Calculated properties

HSE06+D3 run on rhombohedral SiBiTe3 (R-3), sheet, 2-layer-thick film finished: electron affinity = 3.82 eV
r²SCAN+D4 run on (100) orthorhombic KAuO2 surface (Cmcm), film thickness 8.7 Å finished: electron affinity = 2.21 eV
r²SCAN run on (100) tetragonal KNaCdSnS4 surface (I-4), film thickness 17.4 Å finished: electron affinity = 3.97 eV
LDA run on orthorhombic Sn2SSe (Pmc2_1), sheet, 2-layer-thick film (remark: doubtful) finished: electron affinity = 3.84 eV
BEEF-vdW run on monoclinic Sn2S3 (P2_1/m), sheet, 1 monolayer finished: electron affinity = 4.87 eV [lab value: Sn2S3 (Pnma): electron affinity 3.56 eV (single crystal, 300 K, XPS and IPES)]
r²SCAN+rVV10 run on PtSe2Br2 (C2/m), sheet, 3 layers finished: electron affinity = 5.35 eV
r²SCAN run on (100) orthorhombic AgAlS2 surface (Pna2_1), film thickness 6.6 Å finished: electron affinity = 3.27 eV
PBEsol run on (001) tetragonal GaP surface (P4_2/mnm), film thickness 7.7 Å finished: electron affinity = 4.09 eV [lab value: GaP (cubic, F-43m): electron affinity 4 eV]
WC run on (110) tetragonal CdCN2 surface (I-42d), film thickness 3.4 Å finished: electron affinity = 2.65 eV
HSE06 run on (110) orthorhombic CaPtAs surface (Pmc2_1), film thickness 11.7 Å finished: electron affinity = 3.47 eV
PBEsol run on (010) orthorhombic Ga5P3As2 surface (Imm2), film thickness 9.8 Å finished: electron affinity = 4.31 eV
LDA+U run on (010) orthorhombic Ca2ZnO3 surface (Immm), film thickness 14.0 Å finished: electron affinity = 1.85 eV
HISS run on Li2HfCl6 (R-3), sheet, 2 layers finished: electron affinity = 3.28 eV
LDA run on (100) tetragonal BaMg2As2 surface (I4/mmm), film thickness 4.3 Å finished: electron affinity = 2.83 eV
HSE06 run on Mg2AgAlSe4 (I-42m), (100) surface, 14.9 Å film finished: electron affinity = 4.52 eV
rev-vdW-DF2 run on AgSbS (Pnma), (100) surface, 18.5 Å film finished: electron affinity = 4.59 eV